Task: estimate the r2SCAN on HSE06 geometries result for interstitial Ta in monoclinic HfO2 (P21/c) (charge +2, spin 1/2, about C1 symmetry, nucleus: O with 1 Ta at 2.12 Å and 4 Hf at 2.13 to 2.44 Å, 2.12 Å from the atom with the most spin) (remark: in a test radical the isotropic part was over 25% off the all-electron value).
Answer: ¹⁷O Fermi contact term -8.67 MHz and axial component of the ¹⁷O hyperfine tensor, (A∥ − A_iso)/2 -2.83 MHz

Task: estimate the r2SCAN on HSE06 geometries result for substitutional silver on the silicon site in low quartz (SiO2) (charge -2, spin 1/2, about C2 symmetry, nucleus: O with 2 Si at 1.62 to 1.65 Å, 4.43 Å from the atom with the most spin, mean of 2 alike) (remark: in a test radical the isotropic part was over 25% off the all-electron value).
Answer: ¹⁷O Fermi contact term -2.44 MHz and axial component of the ¹⁷O hyperfine tensor, (A∥ − A_iso)/2 -2.07 MHz

Task: estimate the DD-PBE0 on HSE06 geometries result for a copper interstitial defect in corundum (Al2O3) (charge 0, spin 1/2, about C1 symmetry, nucleus: O with 4 Al at 1.80 to 2.21 Å and 1 Cu at 2.22 Å, 2.21 Å from the atom with the most spin) (remark: this charge is never the stable one).
Answer: ¹⁷O Fermi contact term -181 MHz, axial component of the ¹⁷O hyperfine tensor, (A∥ − A_iso)/2 -15.8 MHz, oxygen-17 quadrupole coupling constant (QCC) 2.38 MHz and N↑ − N↓ in the atom's Voronoi cell 0.109 electrons